Computed values

the reaction Mo(N(CH3)2)2* + H* → Mo(N(CH3)2)* + HN(CH3)2* on Mo(321) by r2SCAN+rVV10//rev-vdW-DF2 (remark: this method puts whole depositions too far uphill) => ΔE_rxn (species adsorbed separately) 0.86 eV
a-SiO2 with a surface OH coverage of 4.1 per nm², reaction O-H* + SiMe3(NMe2) → O-SiMe3* + HNMe2 (SiMe3(NMe2) = (dimethylamino)trimethylsilane), 1.45 nm² of surface per supercell by rev-vdW-DF2//r2SCAN+rVV10 (remark: not checked against measurements; one patch of a glass that a learned potential made; the slab has a lower form) => ΔE_rxn (separated reactants → adsorbed products) -1.37 eV, reaction energy including product desorption, relative to the separated reactants -0.87 eV, annealed-surface reaction energy, separated reactants to separated products -0.95 eV, desorption energy of the gaseous by-product 0.50 eV
cyclo[C(CH2CH2)CHCHCHCH]* + O* → cyclo[C(CHCH2)CHCHCHCH]* + OH* on Ru(10-11) by RPBE//rev-vdW-DF2 (remark: not checked against measurements) => ΔE_rxn (species adsorbed separately) -0.05 eV